- Ga₂Al₂PSb₃ in P3m1, fixed Ga₂Al₂PAs₃ cell: DFT (r2SCAN) mean distance to the nearest neighbour 2.402 Å, mean distance from the Sb site to its 4 nearest neighbours 2.477 Å